Simulation summary

## monoclinic SrSn₅Te₆ [No. 12], Ga-for-Sn substitution (Ga_Sn) (site 3 of 3), 1 of 15 replaced
SevenNet-0 (machine-learned potential) results
energy of substitution: 0.24 eV

## hexagonal Hf₄AuZnC₂ [No. 187], B-for-C substitution (B_C), 1 of 8 replaced
r2SCAN+D3(BJ)-ATM results
energy of substitution: 1.26 eV

## tetragonal PtPdNi₂Si₂ [No. 99], Co-for-Ni substitution (Co_Ni), 1 of 8 replaced
r2SCAN+rVV10 results
energy of substitution: 0.34 eV

## orthorhombic K₂AgSb [No. 63], Cd-for-Ag substitution (Cd_Ag), 1 of 8 replaced
HSE06 hybrid DFT results
remark: doubtful: it includes the strain energy of another functional's geometry
energy of substitution: 0.87 eV

## Y<sub>2</sub>C<sub>3</sub>N<sub>6</sub> [C2/m], substitutional manganese impurity at the yttrium site, 1 in 6
PET-OMat-S (machine-learned potential) results
energy of substitution: 6.05 eV

## monoclinic Hf₂InTe₄ [No. 10], Nb-for-Hf substitution (Nb_Hf) (site 1 of 2), 1 of 8 replaced
DFT (PBEsol) results
energy of substitution: 1.23 eV

## monoclinic TiAu₄ [No. 12], Ni-for-Au substitution (Ni_Au), 1 of 24 replaced
r2SCAN+rVV10 results
energy of substitution: -0.08 eV

## tetragonal Hf₂Ge [No. 140], Pt-for-Ge substitution (Pt_Ge), 1 of 8 replaced
DFT (PBEsol) results
energy of substitution: 0.49 eV

## MgZn5S3Te3 [P3m1], Se substituting for S (next to 4 Zn), 1 in 9
DFT-LDA results
remark: doubtful: it includes the strain energy of another functional's geometry
energy of substitution: 0.27 eV

## RbAu3Si [R3], Pb substituting for Si, 1 in 7
DFT (PBEsol) results
energy of substitution: 0.90 eV

## orthorhombic NbPt₂ [No. 71], Pb-for-Nb substitution (Pb_Nb), 1 of 9 replaced
r2SCAN meta-GGA results
energy of substitution: 3.17 eV

## Zr3TiRh4 [P4/mmm], Hf substituting for Zr (12-fold site), 1 in 12
r2SCAN meta-GGA results
energy of substitution: -0.15 eV

## B8 AlP, As-for-Al substitution (As_Al), 1 of 18 replaced
WC results
remark: doubtful: it includes the strain energy of another functional's geometry
energy of substitution: 1.49 eV

## triclinic ordered Ge₁.₅Si₂.₅C₃ [No. 1], S-for-C substitution (S_C) (site 6 of 6), 1 of 12 replaced
MACE-MPA-0 (machine-learned potential) results
energy of substitution: 0.31 eV

## rhombohedral Hf₅S₈ [No. 166], Se-for-S substitution (Se_S) (3-fold site), 1 of 16 replaced
vdW-DF-C09 results
remark: doubtful: it includes the strain energy of another functional's geometry
energy of substitution: 0.85 eV

## hexagonal GaSe [No. 187], Au-for-Se substitution (Au_Se) (site 2 of 2), 1 of 16 replaced
DFT (PBEsol) results
remark: doubtful: it includes the strain energy of another functional's geometry
energy of substitution: 2.36 eV

## tetragonal Ti₃Cu₄ [No. 139], Sc-for-Ti substitution (Sc_Ti) (10-fold site), 1 of 15 replaced
BEEF-vdW results
remark: doubtful: it includes the strain energy of another functional's geometry
energy of substitution: -0.33 eV

## tetragonal SnS [No. 83], Te-for-S substitution (Te_S) (site 1 of 2), 1 of 16 replaced
DFT-LDA results
energy of substitution: 0.68 eV

## tetragonal YC₂, Ba-for-Y substitution (Ba_Y), 1 of 8 replaced
HSE06 hybrid DFT results
energy of substitution: 2.36 eV

## orthorhombic ordered Zr₀.₃₇₅Ti₀.₆₂₅N [No. 22], P-for-N substitution (P_N) (site 2 of 5), 1 of 16 replaced
r2SCAN+rVV10 results
energy of substitution: 3.91 eV

## Zr2TaNb3N6 [Pm], C substituting for N (next to 3 Nb and 3 Zr), 1 in 12
r2SCAN meta-GGA results
energy of substitution: 1.54 eV

## tetragonal CdGa₂SnAs₄ [No. 121], Pb-for-Sn substitution (Pb_Sn), 1 of 5 replaced
SG4 results
remark: doubtful: it includes the strain energy of another functional's geometry
energy of substitution: 0.76 eV

## wurtzite-stannite Cu₂CdSnS₄, Hg-for-Cd substitution (Hg_Cd), 1 of 4 replaced
HSE06 hybrid DFT results
energy of substitution: 1.06 eV

## tetragonal ZrOTe [No. 129], Sb-for-Te substitution (Sb_Te), 1 of 8 replaced
r2SCAN meta-GGA results
remark: doubtful: it includes the strain energy of another functional's geometry
energy of substitution: 1.52 eV

## monoclinic Mg₂Ni₃O₈ [No. 12], S-for-O substitution (S_O) (next to 1 Mg and 2 Ni), 1 of 16 replaced
r2SCAN meta-GGA results
remark: doubtful
energy of substitution: 1.70 eV

## trigonal TaTi₂Sn₂Se₁₀ [No. 156], As-for-Se substitution (As_Se) (site 9 of 10), 1 of 30 replaced
HSE06+D3(BJ) results
energy of substitution: 1.67 eV

## tetragonal Rh₂CoAl₄ [No. 123], Ag-for-Rh substitution (Ag_Rh) (site 1 of 2), 1 of 8 replaced
MACE-MPA-0 (machine-learned potential) results
energy of substitution: 2.43 eV

## L12 TaIr3 [Pm-3m], Bi substituting for Ta, 1 in 8
rMS-RPBEl results
remark: doubtful: it includes the strain energy of another functional's geometry
energy of substitution: 4.54 eV

## tetragonal Sc₂InS₄ [No. 141], O-for-S substitution (O_S), 1 of 16 replaced
r2SCAN meta-GGA results
energy of substitution: -2.47 eV

## monoclinic HfPt₄In [No. 11], Co-for-Pt substitution (Co_Pt) (next to 3 Hf, 1 In and 8 Pt), 1 of 16 replaced
DFT (PBEsol) results
energy of substitution: 1.16 eV

## tetragonal VCr₂Mn₃ [No. 123], Co-for-Cr substitution (Co_Cr), 1 of 8 replaced
r2SCAN+rVV10 results
remark: doubtful: it includes the strain energy of another functional's geometry
energy of substitution: -3.30 eV

## hexagonal Nb₂AuC [No. 194], Ge-for-C substitution (Ge_C), 1 of 8 replaced
PET-MAD-S 1.6 (machine-learned potential) results
energy of substitution: 3.57 eV